Simulation summary

compound  symmetry  case  functional  result
ReO2F3  Cmce  (112) surface  r²SCAN+rVV10  γ_surf 0.1 J/m²
HoTl3  Pm-3m  no spin  r2SCAN  ρ 12.37 g/cm3; total DOS at the Fermi energy 0.465 per eV per atom